Simulation summary

| Formula | Symmetry | System | Functional | Remark | Largest screened d-shell local moment in the paramagnetic phase [Bohr magnetons] | Largest instantaneous d-shell moment m_inst [Bohr magnetons] | Ratio of the quasiparticle effective mass to the band mass |
|---|---|---|---|---|---|---|---|
| Sc2Fe2CoAl | C2/m | - | PBEsol+DMFT | - | 1.139 | 2.035 | 2.375 |
| Co2AuCu2In | P3m1 | - | PBEsol+DMFT | - | 0.771 | 1.541 | 2.437 |
| Co2Mn3 | C2/m | - | PBEsol+DMFT | not the ground state | 0.787 | 2.200 | 1.837 |
| C12H12Br4CuN2 | P-1 | P = 8 GPa | PBEsol+DMFT | - | 0.164 | 0.542 | 1.229 |